Formula, System, Functional, In 5p character of the vertically ionized orbital [%], In 5s character of the vertically ionized orbital [%], Si 3p character of the vertically ionized orbital [%], C 2p character of the vertically ionized orbital [%], Proportion of the orbital vacated on vertical ionisation lying outside the occupied shells of the free atoms [%], Root-mean-square radius of the orbital emptied on vertical ionisation [Å]
gaseous InMe(SiMe3), name: methyl(trimethylsilyl)indium, ωB97M-V//ωB97X-D3(BJ), 50, 16, 10, 9, 8, 2.2